DFT results

V2CN (Amm2) | DFT-PBEsol | Debye temperature (elastic) 765.8 K
LiLa$_2$AgO$_2$Se$_2$ (P$\bar{4}$m2) | r2SCAN+D3(BJ)-ATM | hole effective mass (harmonic mean over directions) 0.582 mₑ
Mg$_2$OS (Pmmn) | ωB97X | computed band gap E$_g$ 9.44 eV
YAP (YAlO$_3$), +2.4% uniaxial strain along [100] | DFT-HSE06 | computed band gap E$_g$ 7.35 eV
Ca$_2$Ru (Fm$\bar{3}$m) | DFT (LDA) (remark: without LO-TO splitting) | highest Γ-point phonon frequency 199 cm⁻¹
FeScF$_6$ (R$\bar{3}$) | r2SCAN+rVV10 | volume per atom 13.0 A^3/atom
Co$_4$Rh (I4/m), -1% biaxial strain in the (001) plane | DFT (LDA) | magnetic moment per atom 1.44 μB/atom
NbVNi$_2$ (Imma) | DFT (LDA) (remark: doubtful: it includes the strain energy of another functional's geometry) | mixing enthalpy with respect to P4/nmm NbNi and P4/nmm VNi 36.98 meV/atom